According to DFT (PBE), a (0001)-oriented rhombohedral elemental antimony surface (18.4 Å slab) has an E_vac − E_F of 4.05 eV. In experiments on Sb (rhombohedral, R-3m), the work function is 4.6 eV.